First-principles data

monoclinic strontium calcium lead selenide (Sr₂CaPbSe₄) (P2/m), neutral Sr vacancy (site 2 of 2), 32-atom cell, from the pure elements / PBEsol / formation energy 6.41 eV
monoclinic HgC₄N₂H₄Br₂ (C2/m), neutral Br vacancy, 26-atom cell / evGW0@r2SCAN (remark: doubtful) / theoretical largest spacing between adjacent energy levels near the Fermi level 2.098 eV
Zr2RuGe2 (P4/mbm), neutral Zr-on-Ru antisite, 30-atom cell / r2SCAN / D(E) averaged from about 0.4 eV below to about 0.4 eV above E_F 0.488 states/eV per atom
monoclinic CaP₂N₄ (Cc), neutral Ca vacancy, 28-atom cell / HSE06 / theoretical largest spacing between adjacent energy levels near the Fermi level 4.345 eV / theoretical highest occupied to lowest unoccupied eigenvalue gap 0.311 eV / maximum local spin moment 0.277 μB
orthorhombic MnFePd₂PtNi₃ (Pmmm) / r2SCAN / magnetic moment per atom 1.30 μB/atom
rhombohedral YNi₄GaAl₂ intermetallic (R3̄m), (112̄0) surface, 10.0 Å film / LDA / work function φ 4.50 eV
ikunolite (Bi₄S₃) (R3̄m) / LDA / D(E) averaged from about 0.4 eV below to about 0.4 eV above E_F 0.190 states/eV per atom
Y8P3S4 (C2/m) / r2SCAN / cell length a 11.11 Å / b-axis length 11.13 Å / length of lattice vector c 7.860 Å